Compound; Space group; System; Method; Remark; Result
LaPt4Zn; Cmmm, No. 65; -; SCAN+rVV10; -; near-Fermi-level density of states (DOS, window half-width ≈ 0.2 eV) 0.388 states/eV per atom
Ni2SnSb; P-6m2, No. 187; -; vdW-DF3-opt2; -; "near-Fermi-level density of states (DOS, window half-width ≈ 0.2 eV) 0.497 states/eV per atom; average Fermi velocity 6.484 10⁵ m/s"
AgAl3; P2_1/m, No. 11; -; r2SCAN; -; intrinsic resistivity at 300 K 6.7 μΩ-cm
Cd3Hg3Se2TeS3; Cm; -; HSE12; doubtful: it includes the strain energy of another functional's geometry; Cd3Hg3Se2Te4–Cd3Hg3Se2S4 mixing energy (Cm endmembers as reference) 19.30 meV/atom
HfWGe2Si2; P4mm, No. 99; -; PBEsol; -; theoretical VBM–CBM gap 0.00 eV
CuZn2GaTe4; I-42m, No. 121; (100) biaxial strain, ε_∥ = +1.6%, ε_⊥ = 0; Hartree-Fock; without LO-TO splitting; highest Γ-point phonon frequency 200 1/cm
Ca2CuO3; Immm, No. 71; (100) biaxial strain, ε_∥ = +2%, ε_⊥ = 0; CHGNet 0.3.0 (machine-learned potential); -; wavenumber of the lowest-lying optical phonon at the Brillouin zone centre (negative if imaginary) 113.6 1/cm
Fr5HF4; I4/m, No. 87; -; mBEEF; -; enthalpy of formation -2.27 eV per atom
BaSnV2O8; P-3m1, No. 164; -; PET-OMat-S (machine-learned potential); -; "elastic constant C44 17.89 GPa; isotropic Poisson ratio (VRH) 0.338; longitudinal acoustic velocity (polycrystalline average) 4.906 km/s; aggregate shear-wave velocity V_S 2.426 km/s; θ_D from the mean sound velocity 313.9 K"
Sc3PtNi2; P4/mmm, No. 123; -; r2SCAN; -; "near-Fermi-level density of states (DOS, window half-width ≈ 0.2 eV) 0.581 states/eV per atom; isotropically averaged Drude plasma energy 6.508 eV; intraband plasma energy for polarisation parallel to the basal plane 6.575 eV; free-carrier plasma energy in the c direction 6.371 eV; ⟨ρλ⟩ (orientational average) 7.674 10⁻¹⁶ Ω m²; resistivity–mean free path product in the basal plane 7.462 10⁻¹⁶ Ω m²"
TiAu5; P-62m, No. 189; -; OFR2; doubtful: the average over energy may be far from the value at the Fermi level itself, and can even change the other way; near-Fermi-level density of states (DOS, window half-width ≈ 0.2 eV) 0.644 states/eV per atom
LuZrSbO6; P312, No. 149; -; PBEsol; without LO-TO splitting; highest Γ-point phonon frequency 651 1/cm